1. Nb4TaSr2O9 in P4/mmm, #123: r2SCAN current spin polarization P (majority minus minority) 0.00 %, lowest Drude plasma frequency in any crystal direction 0.91 eV, largest plasma energy ħω_p along any direction 3.66 eV, product of bulk resistivity and electron mean free path 31.4 10⁻¹⁶ Ω m², product of bulk resistivity and mean free path along the most favourable axis 21.7 10⁻¹⁶ Ω m², worst-axis ρλ product 287.7 10⁻¹⁶ Ω m²